First-principles data

## α-cristobalite SiO2(101) with 4.9 single silanols per nm², Si atom (in C4H13N2O3Si; bonded to O and 2 N, and to O of the surface) of the adsorbed product of the step O-SiH(NMe2)2* + O3 → O-Si(NMe2)2(OOOH)* (earlier: SiH(NMe2)3 binds at O-H and loses NMe2 as HNMe2), coverage 0.61 per nm²
r2SCAN on r2SCAN+rVV10 geometries results
remark: the product may have lower forms
Q_Bader of Si (ground state): 3.13 e
Bader charge of Si with the core hole (hole charge included): 3.22 e
adsorbate Bader electron gain in the core-hole state (overstates charge transfer): 0.21

## bare Si0.5Ge0.5(100), with buckled dimers (p(2×2)), Si atom (bonded to 3 C and N) of intact adsorbed SiMe3(NMe2), coverage 0.82 per nm²
r2SCAN on r2SCAN+rVV10 geometries results
remark: one random arrangement of the alloy
Q_Bader of Si (ground state): 2.83 e
Bader charge of Si with the core hole (hole charge included): 1.96 e
adsorbate Bader electron gain in the core-hole state (overstates charge transfer): 0.16

## 4H-silicon carbide (#186), complex of Ga substituting for Si and a C monovacancy, 4H structure, net charge -1, at the C position with 4 Si atoms 1.89 Å away and the Si position with 4 C atoms 1.89 to 1.90 Å away
r2SCAN meta-GGA results
remark: the vacancy's electrons may be shared out unevenly
Si Bader charge averaged over 2 atoms located 3.2 Å from the center of the defect: 2.78 e
Bader charge of one Si atom 3.3 Å from the defect center: 2.78 e
C Bader charge averaged over 2 atoms located 3.3 Å from the center of the defect: -2.79 e
Bader charge of one Si atom 3.7 Å from the defect center: 2.78 e
Bader charge of one C atom 3.7 Å from the defect center: -2.71 e
Bader charge of one C atom 3.9 Å from the defect center: -2.77 e

## bare β-Si₃N₄ (0001) surface, surface Si atom (bonded to 3 N, and to O of the adsorbate; 0.3 Å below the adsorbate-free surface's top heavy atom) beside intact adsorbed H2O2, surface coverage 0.67 nm⁻²
r2SCAN on r2SCAN+rVV10 geometries results
remark: the surface is metastable, as it has a lower form; at best metastable, as a reacted form is lower
Q_Bader of Si (ground state): 3.06 e
Bader charge of Si with the core hole (hole charge included): 3.00 e